First-principles data

elemental silver (Ag) (No. 164) by DFT (LDA) => G-modulus 32 GPa, tensile modulus 88 GPa [measured: Ag (Fm-3m): shear modulus 28.6 GPa; Ag (fcc, Fm-3m): Young's modulus 79 GPa]
hexagonal Mn5Si3 (P63/mcm) by DFT-r2SCAN => G-modulus 88 GPa, tensile modulus 220 GPa
Cs2Te2Zn (No. 72) by r²SCAN+rVV10 => G-modulus 5 GPa, tensile modulus 13 GPa
Pt3Rh6Se16 (No. 10) by r²SCAN+rVV10 => G-modulus 34 GPa, tensile modulus 89 GPa
Mo3Si8Ta (No. 123) by DFT-r2SCAN => G-modulus 172 GPa, tensile modulus 405 GPa
BNi3Pt7 (No. 63) by DFT-r2SCAN => G-modulus 50 GPa, tensile modulus 139 GPa
B2HMoTeTi4 (No. 140) by DFT-r2SCAN => G-modulus 127 GPa, tensile modulus 309 GPa
Co3CuGa4 (No. 229) by r²SCAN+rVV10 => G-modulus 74 GPa, tensile modulus 194 GPa
CdZn3S4 (I-42m) by r²SCAN+rVV10 => G-modulus 29 GPa, tensile modulus 77 GPa
C16Ca4Hg2KTl (No. 12) by r²SCAN+rVV10 => G-modulus 55 GPa, tensile modulus 136 GPa
CsLi2O4SiTl (No. 46) by DFT-PBEsol => G-modulus 25 GPa, tensile modulus 64 GPa
GaRu3 (No. 51) by DFT (LDA) => G-modulus 114 GPa, tensile modulus 304 GPa
CdMgSb2Sr3Te2 (No. 160) by r²SCAN+rVV10 => G-modulus 25 GPa, tensile modulus 62 GPa
S3SeSnSr3 (No. 8) by DFT-r2SCAN => G-modulus 25 GPa, tensile modulus 62 GPa
Ni7Al6Si2 (R-3m) by DFT-r2SCAN => G-modulus 85 GPa, tensile modulus 220 GPa
N12Sc6Ti7 (No. 148) by DFT-r2SCAN => G-modulus 172 GPa, tensile modulus 416 GPa
KTa2Mo2Si8N16 (Amm2) by DFT-r2SCAN => G-modulus 55 GPa, tensile modulus 138 GPa
C4Hf3Sc (No. 10) by DFT-r2SCAN => G-modulus 144 GPa, tensile modulus 342 GPa
GaGeO2(AsO4) (C2) by r²SCAN+rVV10 => G-modulus 17 GPa, tensile modulus 43 GPa
Bi12HfO20 (P1) by DFT-r2SCAN => G-modulus 27 GPa, tensile modulus 66 GPa
Al2C2Sr (No. 139) by DFT-r2SCAN => G-modulus 51 GPa, tensile modulus 131 GPa
CsErO2 (No. 194) by DFT-r2SCAN => G-modulus 47 GPa, tensile modulus 121 GPa
Ir5Pd2 (No. 166) by DFT-r2SCAN => G-modulus 149 GPa, tensile modulus 385 GPa
Al7Co8Y9 (No. 6) by DFT-r2SCAN => G-modulus 40 GPa, tensile modulus 102 GPa